Calculated properties

- D019 MoIr3, substitutional antimony impurity at the molybdenum site, 1 in every 6 substituted: BEEF-vdW energy of substitution 1.77 eV
- B1 Co1 La1 N1 (P4/nmm), substitutional carbon impurity at the boron site, 1 in every 8 substituted: r2SCAN energy of substitution 1.00 eV
- bct In, substitutional gallium, 1 in every 32 substituted: PET-MAD-S 1.6 (machine-learned potential) energy of substitution 0.27 eV
- CaGe2O5 (Pbam), Au substituting for Ge (6-fold site), 1 in 8: vdW-DF-C09 (remark: doubtful: it includes the strain energy of another functional's geometry) energy of substitution 6.22 eV
- C1 Hf3 P1 (Cmcm), substitutional boron impurity at the carbon site, 1 in every 6 substituted: r2SCAN energy of substitution 1.03 eV
- Ag1 Cu3 La2 (Fmmm), substitutional palladium impurity at the silver site, 1 in every 6 substituted: r2SCAN energy of substitution -1.16 eV
- Ga1 In3 Sb4 (C2), substitutional tellurium impurity at the antimony site (site 1 of 2), 1 in every 12 substituted: r²SCAN+SOC (remark: doubtful: it includes the strain energy of another functional's geometry) energy of substitution -0.38 eV
- C1 Ge1 Si3 (R3m), substitutional gallium impurity at the silicon site (site 3 of 6), 1 in every 18 substituted: r²SCAN+rVV10 energy of substitution 0.60 eV